Simulation summary

Task: estimate the PBE result for a (001)-oriented HfPdSi surface in Pnma (3.8 Å slab).
Answer: surface energy 2.14 J m⁻²

Q: What does PBEsol give for a (010)-oriented Fe₅Co surface in Cmmm (12.0 Å slab)?
A: The surface energy is 2.85 J m⁻².

Task: estimate the PBEsol result for the (10-11) surface of GeSb2Te4 in R-3m (7.3 Å film).
Answer: surface energy 0.34 J m⁻²

Q: What does PBE give for the (110) surface of bct Sn in I4/mmm (20.1 Å film) (remark: doubtful)?
A: The surface energy is 0.38 J m⁻².
Measurements on Sn (phase not stated) find a mean surface energy of 0.68 J/m² (at melting point).

Q: What does PBEsol give for a (001)-oriented S-MgCuAl₂ surface (14.2 Å slab)?
A: The surface energy is 1.55 J m⁻².

Q: What does LDA give for a (010)-oriented PtCuSn₂ surface in Pnnm (3.5 Å slab) (remark: doubtful: it includes the strain energy of another functional's geometry)?
A: The surface energy is 1.03 J m⁻².

Task: estimate the revPBE result for the (001) surface of tantalum disilicide (TaSi₂) in I4/mmm (8.2 Å slab) (remark: doubtful: it includes the strain energy of another functional's geometry).
Answer: surface energy 1.90 J m⁻²

Task: estimate the r2SCAN result for a (110)-oriented Nb₂Mo₃ surface in I4/mmm (6.7 Å slab).
Answer: surface energy 2.86 J m⁻²